| Compound | Case | Theory | Remark | Relative energy (polar Pca2_1 film = 0) [meV per formula unit] |
|---|---|---|---|---|
| Hf₀.₅Zr₀.₅O₂:Sc (Pca2₁, 6.25% cation-site substitution, 1.56% of O sites vacant for charge balance) | Hf₁₅Zr₁₅Sc₂O₆₃ SQS supercell, one configuration, matched to the polar phase's (001) plane at +1% biaxial strain, own lowest-energy orientation | HSE06 on r2SCAN+rVV10 geometries | not checked against measurements | -4.6 |
| P42/nmc tetragonal ZrO₂, Sc on 6.25% of cation sites, compensating O vacancies on 1.56% of O sites | Zr₃₀Sc₂O₆₃ SQS supercell, one configuration, matched to the polar phase's (001) plane at +1% biaxial strain, own lowest-energy orientation | GGA-PBEsol | the same calculation in r2SCAN+rVV10 missed its lab check | 26.5 |
| aluminum-doped ZrO₂, antipolar orthorhombic phase (Pbca), 6.25% of cation sites doped, 1.56% of oxygen sites vacant as compensation | Zr₃₀Al₂O₆₃ SQS supercell, one configuration, matched to the polar phase's (001) plane at -2% biaxial strain, own lowest-energy orientation | LDA | not checked against measurements | -21.3 |
| P42/nmc tetragonal HfO₂, Ba on 3.12% of cation sites, compensating O vacancies on 1.56% of O sites | Hf₃₁BaO₆₃ SQS supercell, one configuration, matched to the polar phase's (111) plane at 0% biaxial strain, own lowest-energy orientation | r²SCAN | the same calculation in r2SCAN+rVV10 missed its lab check; the tetragonal cell is distorted, and is tetragonal only on average | 53.4 |
| non-polar Pbcn phase of Hf₀.₅Zr₀.₅O₂ | Hf₁₆Zr₁₆O₆₄ SQS supercell, one configuration, matched to the polar phase's (001) plane at -1% biaxial strain, own lowest-energy orientation | HSE06 on r2SCAN+rVV10 geometries | not checked against measurements | 9.4 |
| HfO₂:Mg (Pca2₁, 3.12% cation-site substitution, 1.56% of O sites vacant for charge balance) | Hf₃₁MgO₆₃ SQS supercell, one configuration, matched to the polar phase's (001) plane at +3% biaxial strain, own lowest-energy orientation | GGA-PBEsol | not checked against measurements | -24.0 |
| antipolar orthorhombic (Pbca) HfO2 | clamped to the polar phase's (111) plane at +3% biaxial strain, in its own lowest orientation | r2SCAN+rVV10 | not checked against measurements | -0.8 |
| monoclinic P21/c HfO₂ with 3.12% cation-site Sr doping and 1.56% of O sites vacant for charge compensation | Hf₃₁SrO₆₃ SQS supercell, one configuration, matched to the polar phase's (001) plane at +1% biaxial strain, own lowest-energy orientation | HSE06 on r2SCAN+rVV10 geometries | not checked against measurements | -48.6 |
| calcium-doped Hf₀.₅Zr₀.₅O₂, antipolar orthorhombic phase (Pbca), 3.12% of cation sites doped, 1.56% of oxygen sites vacant as compensation | Zr₁₆Hf₁₅CaO₆₃ SQS supercell, one configuration, matched to the polar phase's (111) plane at -2% biaxial strain, own lowest-energy orientation | r2SCAN+rVV10 | not checked against measurements | -22.0 |
| monoclinic P21/c ZrO₂ with 6.25% cation-site Y doping and 1.56% of O sites vacant for charge compensation | Zr₃₀Y₂O₆₃ SQS supercell, one configuration, matched to the polar phase's (001) plane at +2% biaxial strain, own lowest-energy orientation | r2SCAN+rVV10 | not checked against measurements | -56.8 |
| antipolar orthorhombic (Pbca) ZrO2 with Sr on 3.12% of the cation sites and compensating vacancies on 1.56% of the O sites | clamped to the polar phase's (111) plane at +2% biaxial strain, in its own lowest orientation, one quasi-random Zr31SrO63 cell | r²SCAN | not checked against measurements | 1.0 |
| P42/nmc tetragonal Hf₀.₅Zr₀.₅O₂, Al on 6.25% of cation sites, compensating O vacancies on 1.56% of O sites | Hf₁₅Zr₁₅Al₂O₆₃ SQS supercell, one configuration, matched to the polar phase's (111) plane at -2% biaxial strain, own lowest-energy orientation | HSE06 on r2SCAN+rVV10 geometries | the same calculation in r2SCAN+rVV10 missed its lab check; the polar phase is strongly distorted; the tetragonal cell is distorted, and is tetragonal only on average | -14.3 |